Neutral $\mathrm{W_{Hf}}$ in Hf-W-Ga compound Hf$_{2}$WGa$_{2}$ (P4/mbm) (30-atom simulation cell) was studied in r2SCAN, where its mean outward shift of the defect site's first shell of neighbours equals -0.045 Å and its largest shift of a host atom equals 0.075 Å.
Within r2SCAN, neutral $\mathrm{V_{Pd}}$ (site 5 of 5) in Sc-Pd-Ag compound ScPd$_{14}$Ag (P4/mmm) (32-atom simulation cell) is found to have a mean outward shift of the defect site's first shell of neighbours of -0.044 Å and a largest shift of a host atom of 0.085 Å.
Neutral $\mathrm{V_{Ga}}$ (site 6 of 7) in Ga$_{7}$PSb$_{6}$ (P1) (28-atom simulation cell) was studied in r2SCAN, where its mean outward shift of the defect site's first shell of neighbours equals -0.300 Å and its largest shift of a host atom equals 0.430 Å.
A neutral In vacancy (site 4 of 4) in In4S3Se3 (Cm) (30-atom cell) was studied in HSE06, where its mean outward shift of the defect site's first shell of neighbours equals -0.440 Å and its largest shift of a host atom equals 2.009 Å.
Within r2SCAN, neutral $\mathrm{Ga_{As}}$ (site 3 of 3) in Ga$_{4}$Al$_{2}$As$_{3}$Sb$_{3}$ (P3m1) (36-atom simulation cell) is found to have a mean outward shift of the defect site's first shell of neighbours of -0.022 Å and a largest shift of a host atom of 0.089 Å.
Within r2SCAN, neutral $\mathrm{V_{Cu}}$ (next to 4 Al, 7 Cu and 3 Ru) in Ru-Cu-Al compound Ru$_{2}$Cu$_{7}$Al$_{3}$ (P3m1) (36-atom simulation cell) is found to have a mean outward shift of the defect site's first shell of neighbours of -0.170 Å and a largest shift of a host atom of 2.206 Å.
Neutral $\mathrm{V_{Ca}}$ (next to 2 Ag and 6 Ga) in Ca-Ag-Ga compound Ca$_{6}$AgGa$_{5}$ (Cmmm) (36-atom simulation cell) was studied in r2SCAN, where its mean outward shift of the defect site's first shell of neighbours equals -0.699 Å and its largest shift of a host atom equals 2.498 Å.
Within r2SCAN, neutral $\mathrm{Mg_{Ir}}$ (6-fold site) in C14 MgIr$_{2}$ (36-atom simulation cell) is found to have a mean outward shift of the defect site's first shell of neighbours of 0.034 Å and a largest shift of a host atom of 0.060 Å.
Within r2SCAN, neutral $\mathrm{V_{Cd}}$ (site 3 of 3) in Pb$_{4}$Cd$_{3}$S$_{7}$ (lead cadmium sulfide) (Cm) (42-atom simulation cell) is found to have a mean outward shift of the defect site's first shell of neighbours of 0.176 Å and a largest shift of a host atom of 0.202 Å.
Within r2SCAN, a neutral As vacancy (site 3 of 3) in In4GaAs3Sb2 (Cm) (30-atom cell) is found to have a mean outward shift of the defect site's first shell of neighbours of -0.095 Å and a largest shift of a host atom of 0.831 Å.
Within r²SCAN+D3(BJ), neutral $\mathrm{V_{Pt}}$ in PtSSe (P-3m1) (24-atom simulation cell) is found to have a mean outward shift of the defect site's first shell of neighbours of -0.032 Å and a largest shift of a host atom of 0.664 Å.
Within PBEsol, neutral $\mathrm{V_{Co}}$ (site 2 of 7) in Co-Ni-Ag-Cu compound Co$_{7}$Ni$_{2}$AgCu$_{2}$ (Cm) (36-atom simulation cell) is found to have a mean outward shift of the defect site's first shell of neighbours of -0.010 Å and a largest shift of a host atom of 0.156 Å.
Neutral $\mathrm{V_{Sn}}$ in Cr-Pd-Sn compound CrPd$_{6}$Sn (P4/mmm) (32-atom simulation cell) was studied in r2SCAN, where its mean outward shift of the defect site's first shell of neighbours equals -0.019 Å and its largest shift of a host atom equals 0.031 Å.
Neutral $\mathrm{Br_{Cl}}$ (2-fold site) in NbCl$_{3}$Br (C2/m) (30-atom simulation cell) was studied in r²SCAN+D3(BJ), where its mean outward shift of the defect site's first shell of neighbours equals 0.017 Å and its largest shift of a host atom equals 0.041 Å.
Neutral $\mathrm{V_{Ge}}$ (4-fold site) in Zr$_{2}$Ge$_{3}$SiN$_{8}$ (Imm2) (28-atom simulation cell) was studied in r2SCAN (remark: doubtful: the cell, or its vacuum, may be too small for this result), where its mean outward shift of the defect site's first shell of neighbours equals 0.296 Å and its largest shift of a host atom equals 0.494 Å.
Within r2SCAN, a neutral N vacancy (next to 3 Ca and 3 Nb) in Ca4HfNb3N8 (R-3m) (32-atom cell) is found to have a mean outward shift of the defect site's first shell of neighbours of 0.069 Å and a largest shift of a host atom of 0.108 Å.
Within r2SCAN, neutral $\mathrm{Fe_{Al}}$ (site 2 of 2) in Sc-Fe-Al compound Sc$_{12}$FeAl$_{3}$ (P4/mmm) (32-atom simulation cell) is found to have a mean outward shift of the defect site's first shell of neighbours of -0.045 Å and a largest shift of a host atom of 0.092 Å.
Neutral $\mathrm{V_{As}}$ (next to 6 Nb) in TaNb$_{7}$As$_{3}$P$_{5}$ (C2) (32-atom simulation cell) was studied in r2SCAN, where its mean outward shift of the defect site's first shell of neighbours equals -0.006 Å and its largest shift of a host atom equals 0.049 Å.
Within PBEsol, neutral $\mathrm{Fe_{V}}$ in V-Fe-Ir compound V$_{2}$FeIr$_{9}$ (P4/mmm) (48-atom simulation cell) (remark: not the ground state) is found to have a mean outward shift of the defect site's first shell of neighbours of 0.006 Å and a largest shift of a host atom of 0.021 Å.
Within r2SCAN, neutral $\mathrm{V_{Ni}}$ in Pt-Ni compound PtNi$_{4}$ (I4/m) (30-atom simulation cell) is found to have a mean outward shift of the defect site's first shell of neighbours of -0.022 Å and a largest shift of a host atom of 0.050 Å.
Within r²SCAN+D3(BJ), neutral $\mathrm{Se_{S}}$ (site 2 of 6) in Mo$_{3}$VS$_{6}$Se$_{2}$ (Pm) (24-atom simulation cell) is found to have a mean outward shift of the defect site's first shell of neighbours of 0.024 Å and a largest shift of a host atom of 0.038 Å.
Neutral $\mathrm{V_{In}}$ (site 2 of 3) in In$_{3}$Al$_{5}$PAs$_{7}$ (Pm) (32-atom simulation cell) was studied in r2SCAN, where its mean outward shift of the defect site's first shell of neighbours equals -0.119 Å and its largest shift of a host atom equals 0.197 Å.
A neutral P vacancy (site 2 of 4) in CdAl4P4Se (R3m) (40-atom cell) was studied in r2SCAN, where its mean outward shift of the defect site's first shell of neighbours equals -0.139 Å and its largest shift of a host atom equals 0.339 Å.
Neutral $\mathrm{V_{Mo}}$ (next to 2 Ir, 10 Mo and 2 Pt) in Mo-Ir-Pt-Al compound Mo$_{12}$Ir$_{2}$PtAl (Pmm2) (32-atom simulation cell) was studied in r2SCAN, where its mean outward shift of the defect site's first shell of neighbours equals -0.050 Å and its largest shift of a host atom equals 0.136 Å.
Within r2SCAN, neutral $\mathrm{Co_{Ni}}$ (site 1 of 2) in Co-Pt-Ni compound CoPtNi$_{6}$ (P-6m2) (24-atom simulation cell) is found to have a mean outward shift of the defect site's first shell of neighbours of -0.004 Å and a largest shift of a host atom of 0.027 Å.
Neutral $\mathrm{V_{Ti}}$ (next to 8 Mo and 6 Ti) in Ti-Mo compound TiMo (Pmmn) (32-atom simulation cell) was studied in r2SCAN, where its mean outward shift of the defect site's first shell of neighbours equals -0.006 Å and its largest shift of a host atom equals 0.097 Å.
Neutral $\mathrm{V_{Zn}}$ (site 3 of 4) in CdZn$_{2}$Se$_{2}$Te (Cm) (36-atom simulation cell) was studied in r2SCAN, where its mean outward shift of the defect site's first shell of neighbours equals -0.077 Å and its largest shift of a host atom equals 0.176 Å.
Within r2SCAN, neutral $\mathrm{V_{La}}$ in La$_{2}$Cu$_{3}$PtGe$_{4}$ (lanthanum copper platinum germanide) (P-4m2) (30-atom simulation cell) is found to have a mean outward shift of the defect site's first shell of neighbours of -0.027 Å and a largest shift of a host atom of 0.078 Å.
A neutral Se vacancy (3-fold site) in Sb3Se4 (R-3m) (49-atom cell) was studied in r²SCAN+D3(BJ), where its mean outward shift of the defect site's first shell of neighbours equals -0.140 Å and its largest shift of a host atom equals 0.262 Å.
Within r2SCAN, neutral $\mathrm{Mg_{Au}}$ in Mg-Au-Bi compound MgAu$_{2}$Bi (P4/mmm) (32-atom simulation cell) is found to have a mean outward shift of the defect site's first shell of neighbours of -0.032 Å and a largest shift of a host atom of 0.286 Å.
Within r2SCAN, a neutral Au vacancy in HfNiAuAl (P-3m1) (32-atom cell) is found to have a mean outward shift of the defect site's first shell of neighbours of -0.093 Å and a largest shift of a host atom of 0.186 Å.
Within r2SCAN, neutral $\mathrm{P_{Ni}}$ in YNiP (yttrium nickel phosphide) (P6$_{3}$/mmc) (36-atom simulation cell) is found to have a mean outward shift of the defect site's first shell of neighbours of 0.202 Å and a largest shift of a host atom of 0.204 Å.